{"formula": "La3PbB", "sg": "Pm-3m", "xc": "DFT (PBEsol)", "DOS within ~0.2 eV of EF [states/eV per atom]": 0.579}
{"formula": "Ta4Fe2NiPdSn4", "sg": "I-4, no. 82", "xc": "DFT (r2SCAN)", "volume per atom [Å³/atom]": 18.1}
{"formula": "BeNa2GeO4", "sg": "I-4, no. 82", "case": "using the BeAg2GeO4 cell parameters", "xc": "DFT (r2SCAN)", "Hill-averaged shear modulus GH [GPa]": 45.72, "Hill-averaged Young's modulus [GPa]": 114.8, "stiffness matrix element C11 [GPa]": 155.9, "stiffness matrix element C12 [GPa]": 39.45, "stiffness matrix element C13 [GPa]": 60.68}
{"formula": "Ba-Pb compound BaPb3", "sg": "R-3m, no. 166", "case": "+0.75% uniaxial strain parallel to [0001]", "xc": "PET-MAD-S 1.6 (machine-learned potential)", "strain energy Es [meV atom⁻¹]": 0.263, "applied uniaxial stress (σ > 0 for tension) [GPa]": 0.335}
{"formula": "Hf2Mn", "sg": "I4/mmm", "case": "on the lattice of Ta2Mn", "xc": "PET-OMat-S (machine-learned potential)", "Hill-averaged shear modulus GH [GPa]": 50.18, "Hill-averaged Young's modulus [GPa]": 138.7, "stiffness matrix element C11 [GPa]": 324.3, "stiffness matrix element C12 [GPa]": 126.4, "stiffness matrix element C13 [GPa]": 143.8, "stiffness matrix element C33 [GPa]": 292.4}
{"formula": "lithium iodate (LiIO3)", "sg": "P63, no. 173", "case": "+1% uniaxial strain parallel to [0001]", "xc": "MACE-MPA-0 (machine-learned potential)", "strain energy Es [meV atom⁻¹]": 0.201, "applied uniaxial stress (σ > 0 for tension) [GPa]": 0.465}
{"formula": "C6H18B3Cl6N3Si3", "sg": "R3c, no. 161", "xc": "r2SCAN+D3(BJ)", "ΔEf [eV/atom]": -0.65}
{"formula": "Sc2GeSe4", "sg": "P1, no. 1", "case": "ordered P1 structure with 61% unlike-atom pairs", "xc": "DFT (r2SCAN)", "electron band mass [m₀]": 1.09}
{"formula": "VPd5Si (vanadium palladium silicide)", "sg": "P4/mmm, no. 123", "xc": "DFT (r2SCAN)", "shear sound speed (polycrystalline) [km s⁻¹]": 2.803, "θD from elastic constants [K]": 379.9}
{"formula": "Pb4SnS3Se2", "sg": "I4/mmm, no. 139", "xc": "DFT (PBEsol)", "computed band-gap energy [eV]": 0.00}
{"formula": "arsenic monoselenide (AsSe)", "sg": "C2/c, no. 15", "case": "at 4.5 GPa", "xc": "r2SCAN+D3(BJ)", "enthalpy relative to the Cmc21 phase [meV atom⁻¹]": -142.6}
{"formula": "CdPbCu4O6 (cadmium lead copper oxide)", "sg": "Pmm2, no. 25", "case": "using the CaCdCu4O6 cell parameters", "xc": "rMS-RPBEl", "DOS within ~0.4 eV of EF [states/eV per atom]": 0.322}